Computed values

Cs2Al2As2S in C2/m, at 8 GPa; B3LYP; min. optical phonon freq. at Γ (imag. as negative): 62.64 cm⁻¹
VCo3Zn2 in P4/mmm; DFT-LDA; average DOS within approximately ±0.2 eV of the Fermi level: 0.649 states/eV per atom